First-principles data

compound, space group, system, theory, formation energy [eV]
AlGaInP₃, Imm2, "neutral vacant indium site, 30-atom cell, from the pure elements", PBEsol, 3.9